A surface Al atom (bonded to 3 O, and to Cl of the adsorbate; 0.3 Å above the adsorbate-free surface's top heavy atom) beside reacted SiCl4 (split into Cl3Si (on Al and O) and Cl (on Al)) on clean (0001) face of Al2O3 in the alpha phase (coverage 0.73 × 10¹⁴ cm⁻²) was studied in r²SCAN+rVV10 (remark: other products may be lower), where its smallest bonded Al–O distance equals 1.70 Å, its largest bonded Al–O distance equals 1.72 Å and its interatomic distance of the Al-Cl bond (substrate to adsorbate) equals 2.41 Å.